Simulation summary

* RbLiRhF6 (P312): HSE06 (remark: doubtful: the run may have ended in a false, metastable or unconverged electronic or spin state) theoretical band-gap energy 0.7 eV
* ZrCoPt2 (I4/mmm), (100) surface plane, 5.8 Å thick film: r2SCAN+rVV10 theoretical band-gap energy 0.0 eV
* SrHBr2 (Pm): DD-PBE0 theoretical band-gap energy 6.9 eV
* Rb2HgGeSe4, thin film exposing the (001) face, film thickness ~14 Å, plane indexed on the ordered lattice, S replacing the outermost Se atoms: N12 theoretical band-gap energy 0.0 eV
* FePd2Cu, thin film exposing the (100) face, ~8 Å thick ({110} of the parent tetragonal lattice): PBEsol theoretical band-gap energy 0.0 eV
* tin dioxide (P-3m1), two-dimensional crystal, 3 monolayers: HSE06@PBE theoretical band-gap energy 3.9 eV [measured: bulk SnO2 (P42/mnm): band gap = 3.5 eV (approximate)]
* Ba2CaCu2ZnO6 (P4/mmm), (101) surface plane, 7.3 Å thick film: EV93 theoretical band-gap energy 0.0 eV
* Sc4RhPd2Au (R-3m), (10-10) surface plane, 5.3 Å thick film: HSE06 theoretical band-gap energy 0.0 eV
* Be3Zn2CdSe3Te3 (P31m): GW (G₀W₀@r2SCAN) theoretical band-gap energy 2.7 eV
* InAl2C (P63/mmc), (10-10) surface plane, 5.4 Å thick film: HISS theoretical band-gap energy 0.0 eV
* Co2Ag3Cu3 (C2/m): HSE12 theoretical band-gap energy 0.0 eV
* Sr3Cu4Al2 (C2/m), (110) surface plane, 8.0 Å thick film: HSE06 theoretical band-gap energy 0.0 eV
* hafnium disulfide (Fd-3m): HSE06 theoretical band-gap energy 1.5 eV [measured: HfS2 (phase not stated): band gap = 1.96 eV (single crystal, 298 K, indirect, E perpendicular to c, optical transmission)]
* CuAgCl8 (C2): r2SCAN+D3(BJ) theoretical band-gap energy 0.0 eV
* Mg3RuPd2Sn3 (P-62m), (10-10) surface, 6.6 Å film: HISS theoretical band-gap energy 0.0 eV
* Rh2Pd (I4/mmm), (100) surface plane, 6.7 Å thick film: HSE06 theoretical band-gap energy 0.0 eV
* Ag3CuIn (Pnma), (100) surface plane, 7.0 Å thick film: LDA theoretical band-gap energy 0.0 eV
* Co3Ni2 (R-3m), (11-20) surface plane, 6.1 Å thick film: PBEsol theoretical band-gap energy 0.0 eV
* Ti3Zn2Ga (Cmmm), (100) surface plane, 7.9 Å thick film: r2SCAN+SOC theoretical band-gap energy 0.0 eV
* Sc2Zn (I4/mmm), (100) surface plane, 6.5 Å thick film: HISS theoretical band-gap energy 0.0 eV
* MgTiZn (P4/nmm), (001) surface plane, 10.3 Å thick film: HSE06 theoretical band-gap energy 0.0 eV
* BaVSn2F8 (P-1), (110) surface plane, 10.4 Å thick film: HSE06 (remark: doubtful: the run may have ended in a false, metastable or unconverged electronic or spin state) theoretical band-gap energy 0.0 eV
* WCoPt2 (I4/mmm): r²SCAN theoretical band-gap energy 0.0 eV
* GaGe2Sb (I-42d): v2-sregTM theoretical band-gap energy 0.0 eV
* La3PSe2 (C2/m): HSE12s theoretical band-gap energy 0.0 eV
* Ge2SbAsF10 (P1): GW (G₀W₀@PBEsol) theoretical band-gap energy 6.7 eV
* NaAgIn2Te4 (I-42m), (100) surface plane, 12.8 Å thick film: PBEsol+D3(BJ) theoretical band-gap energy 0.5 eV
* La2PtPd, thin film exposing the (11-20) face, parent-cubic {110} orientation, with a thickness of about 8 Å: PBEsol theoretical band-gap energy 0.0 eV
* Hf2PdSi2 (C2/m), (100) surface plane, 8.9 Å thick film: r²SCAN theoretical band-gap energy 0.0 eV
* RhSb, thin film exposing the (001) face, thickness ≈ 10 Å: TM theoretical band-gap energy 0.0 eV
* LaPd8In2 (P-1): r²SCAN theoretical band-gap energy 0.0 eV
* Ta4Ga2C (Pbam), (100) surface plane, 7.2 Å thick film: HSE06 theoretical band-gap energy 0.0 eV